Calculated properties

r2SCAN gives tetragonal Ag2 Be1 S4 Sn1 (I-4, tetragonal) an a-axis lattice constant of 5.735 Å and a lattice constant c of 10.32 Å. HSE06 gives neutral Zn on the Zr site (next to 1 Hf, 12 Zn and 3 Zr) in monoclinic Hf1 Nb1 Zn8 Zr2 (Cm, monoclinic) (vs. pure elements, 36 atoms/cell) (remark: doubtful: it includes the strain energy of another functional's geometry) a defect formation energy of 0.11 eV. r2SCAN+rVV10 predicts that a neutral S-site vacancy in monoclinic Pd2 S1 Se1 Te2 (P21, monoclinic) (simulation box of 24 atoms) has an avg. 1NN radial relaxation around the defect (+ outward, − inward) of -0.058 Å and a largest host-atom relaxation distance of 1.577 Å. PBEsol gives a rhombohedral ordered Cd0.25Hg0.75Te(11-20) slab (R3m, rhombohedral) (d_slab = 9.2 Å) (remark: doubtful: the cells may differ in a second way, such as a distortion that only some of them made, so their differences needn't come from the stated change) a conduction band minimum below the vacuum level of 4.20 eV. PBEsol+D3 gives S substituting for Se (10-fold site) in Sr2Bi2O2Se3 (C2/m) (1 in 9) a calculated largest energy gap near the Fermi level of 1.178 eV and a calculated highest occupied to lowest unoccupied eigenvalue gap of 1.178 eV. r2SCAN-L gives monoclinic Cd2 Nb1 O7 Ta1 (Cm, monoclinic) (remark: doubtful: it includes the strain energy of another functional's geometry) a formation enthalpy of -2.33 eV atom⁻¹. PBEsol predicts that the (11-20) surface of AlBNP (P3m1) (6.3 Å film) has a surface energy σ of 1.43 J/m^2. PBEsol gives a trigonal In2 Pd2 Sc1(0001) slab (P-3m1, trigonal) (d_slab = 10.9 Å) a work function of 4.05 eV. PBEsol predicts that a substitutional Zn impurity at the Al site in tetragonal Al1 Co1 Y2 (P4/mmm, tetragonal) (1 of 8 replaced) has a density of states N(E) averaged over approximately EF ± 0.4 eV of 0.629 states/eV per atom, a spin polarization near the Fermi level of -0.37 % and a largest on-site spin moment of 0.868 μB. HSE06 predicts that tetragonal Ge1 O1 Sc1 (P4/nmm, tetragonal) has a calculated VBM–CBM gap of 0.00 eV. PBEsol gives a tetragonal Cu8 Ni1(001) slab (I4/mmm, tetragonal) (d_slab = 3.6 Å) a surface energy σ of 1.95 J/m^2. r2SCAN gives a substitutional Se impurity at the Br site (next to 2 Be) in orthorhombic Be1 Br3 Cs1 (Cmc21, orthorhombic) (1 of 18 replaced) an a-axis lattice constant of 7.571 Å, a b-axis lattice constant of 14.26 Å, a lattice constant c of 6.283 Å, a mean distance between the dopant and its 2 nearest neighbours of 2.216 Å and a relative change in mean atomic volume of 0.514 %. r2SCAN gives a tetragonal Al2 Se1 Si1(110) slab (I-42d, tetragonal) (d_slab = 4.0 Å) a calculated VBM–CBM gap of 1.62 eV. r2SCAN+rVV10 predicts that neutral Ge on the Te site (site 4 of 4) in monoclinic Ge3 Se1 Sn2 Te4 (Cm, monoclinic) (vs. pure elements, 30 atoms/cell) (remark: doubtful) has a defect formation energy of 1.49 eV. r2SCAN+D3(BJ) predicts that monoclinic ordered PtS0.5Te1.5 (C2/m, monoclinic) has a volume per atom of 25.8 A^3/atom. r2SCAN gives a neutral P-site vacancy in rhombohedral La1 P1 S1 Zn1 (R-3m, rhombohedral) (vs. pure elements, 32 atoms/cell) a defect formation energy of 2.88 eV.